DFT-PBEsol gives MgIr2Al (space group #225) a near-Fermi-level density of states (DOS, window half-width ≈ 0.2 eV) of 0.284 states/eV per atom and a ⟨v_F⟩ of 9.277 10⁵ m/s.